As measured, bulk Bi (R-3m) has a smallest direct gap of 0.01 eV (0 K, L-point gap of a semimetal, indirect band overlap). When a (0001)-oriented rhombohedral Bi surface (3.9-Å-thick slab) is calculated with PBEsol+SOC (remark: doubtful: the gap is so narrow that the bands may be crossed or inverted), the computed electronic band gap is 0.09 eV. We ran PBEsol on PbCsBr₃ (I4/mcm) and found that its computed electronic band gap is 1.64 eV. When a (010)-oriented Ta₃Hf₂C₅ surface (Immm) (6.8-Å-thick slab) is calculated with WC, the computed electronic band gap is 0.00 eV. In experiments on AlN (F-43m), the band gap is 5.34 eV (zinc blende, indirect). When 3C-AlN is calculated with HSE06@PBE, the computed electronic band gap is 4.61 eV.